Calculations on BrIrTe (P3m1, #156) (fixed IrTeCl cell) with r2SCAN0 yield a theoretical minimum direct band gap of 3.159 eV.

With r²SCAN, we obtain for V<sub>8</sub>Rh intermetallic (I4/mmm, #139) (under uniaxial strain of +1.2% in the [001] direction) an a-axis length of 8.882 angstrom, a lattice parameter c of 3.024 angstrom, a mass density of 7.106 g/cm^3, an average nearest-neighbor distance of 2.561 angstrom, a shortest Rh–neighbor distance in the first coordination shell of 2.608 angstrom and a maximum first-shell bond length around rhodium of 2.608 angstrom.

With r²SCAN, we obtain for BiSbV2O8 (P2) (+4.5% biaxial strain in the (100) plane) an a-axis length of 5.329 angstrom, a cell length b of 5.887 angstrom, a lattice parameter c of 6.860 angstrom, a mass density of 4.358 g/cm^3, an average nearest-neighbor distance of 1.763 angstrom and a shortest V–neighbor distance in the first coordination shell of 1.676 angstrom.

Calculations on the cesium potassium cobalt hydride Cs<sub>2</sub>KCoH<sub>6</sub> (Fm-3m, #225) with r²SCAN yield a formation enthalpy of -0.28 eV per atom.

With PET-MAD-S 1.6 (machine-learned potential), we obtain for Ta<sub>2</sub>PtAg<sub>3</sub> intermetallic (R-3m, #166) a G<sub>VRH</sub> of 65.54 GPa, a Young's modulus E in the Hill approximation of 175.8 GPa, a stiffness matrix element C11 of 283.3 GPa, a stiffness matrix element C12 of 152.8 GPa, a stiffness matrix element C13 of 126.7 GPa and a stiffness matrix element C33 of 281.0 GPa.

Calculations on Ni<sub>8</sub>Sn intermetallic (I4/mmm, #139) with LDA yield a magnetic moment of 0.24 Bohr magnetons per atom.

Calculations on Y2AsN (P4/mmm) with GGA-PBEsol yield a wavenumber of the lowest-lying optical phonon at the Brillouin zone centre (negative if imaginary) of -177.8 cm^-1.

With GGA-PBEsol, we obtain for TaNi<sub>5</sub> intermetallic (Cmmm, #65) a wavenumber of the lowest-lying optical phonon at the Brillouin zone centre (negative if imaginary) of 151.6 cm^-1.

Calculations on half-Heusler GeIrTa (under biaxial strain of +1% in the (110) plane) with r²SCAN yield an atomic volume of 18.0 Å3/atom.

With LDA, we obtain for ZnI2 (P-3m1) a formation enthalpy of -0.80 eV per atom. Measurements on it find a formation enthalpy of -208 kJ/mol (CdI2 type).

With MACE-MPA-0 (machine-learned potential), we obtain for Hf<sub>3</sub>Ru<sub>6</sub>InGa<sub>2</sub> intermetallic (Immm, #71) a S-wave velocity of the polycrystalline material of 2.893 km s⁻¹ and an elastic Debye temperature θ<sub>D</sub> of 382.2 K.

Calculations on Mg2AuN (R3m) with GGA-PBEsol yield an electronic density of states near the Fermi level (within about 0.2 eV) of 0.130 states/eV per atom.

Calculations on the cesium sodium cadmium oxide CsNaCdO<sub>2</sub> (C2/m, #12) with N12 (remark: doubtful) yield a reciprocal of the direction-averaged inverse hole effective mass of 2.790 m_e.

Calculations on ordered Ga<sub>0.5</sub>Al<sub>0.5</sub>Sb (R3m, #160) (under biaxial strain of +1.2% in the (0001) plane) with CAM-B3LYP yield a theoretical minimum direct band gap of 2.908 eV.

With r²SCAN, we obtain for the beryllium zinc telluride BeZnTe<sub>2</sub> (Pmc2<sub>1</sub>, #26) (remark: without LO-TO splitting) a maximum zone-center phonon frequency (no LO-TO splitting) of 464 cm^-1.

With GGA-PBEsol, we obtain for the chromium molybdenum vanadium nitride Cr<sub>2</sub>MoVN<sub>4</sub> (P3m1, #156) a stiffness matrix element C33 of 851.9 GPa, a stiffness matrix element C44 of 246.1 GPa, a Poisson's ratio (Voigt–Reuss–Hill average) of 0.225, a polycrystalline longitudinal elastic wave velocity v<sub>l</sub> of 9.690 km s⁻¹, a S-wave velocity of the polycrystalline material of 5.775 km s⁻¹ and an elastic Debye temperature θ<sub>D</sub> of 931.9 K.

With r²SCAN, we obtain for Li2MgHgSb2 (P-4m2) a reciprocal of the direction-averaged inverse hole effective mass of 0.123 m_e.

Calculations on HfCoZn intermetallic (Cmcm, #63) (under uniaxial strain of +0.75% in the [100] direction) with rMS-RPBEl yield an atomic volume of 14.8 Å3/atom.

With GGA-PBEsol, we obtain for ordered AlAs<sub>0.5</sub>Sb<sub>0.5</sub> (R3m, #160) (under uniaxial strain of +1% in the [11-20] direction) a wavenumber of the lowest-lying optical phonon at the Brillouin zone centre (negative if imaginary) of 55.79 cm^-1, an orientation-averaged phonon thermal conductivity at 300 K of 32.63 W/m-K, a 300 K lattice thermal conductivity (LTC) transverse to the c axis of 35.30 W/m-K, a lattice thermal conductivity parallel to c (300 K) of 27.29 W/m-K and an average lattice thermal conductivity of the isotopically pure crystal at 300 K of 33.11 W/m-K.

Calculations on scheelite strontium tungstate (under uniaxial strain of -0.75% in the [110] direction) with HISS yield a theoretical minimum direct band gap of 6.849 eV.

Calculations on TiIrCdAl (F-43m) with GGA-PBEsol yield a wavenumber of the lowest-lying optical phonon at the Brillouin zone centre (negative if imaginary) of 102.8 cm^-1.

With MACE-MPA-0+D3(BJ) (machine-learned potential), we obtain for AsBa<sub>4</sub>Bi<sub>3</sub>InTl<sub>3</sub> (Cm, #8) a bulk modulus K of 30 GPa.

Calculations on the gold tin antimonide AuSnSb (F-43m, #216) with GGA-PBEsol (remark: doubtful) yield an electronic density of states near the Fermi level (within about 0.2 eV) of 0.345 states/eV per atom.

Calculations on BaMg<sub>2</sub>Au<sub>2</sub> intermetallic (I4/mmm, #139) with r²SCAN yield an electrical resistivity at 300 K of 14.9 μΩ cm.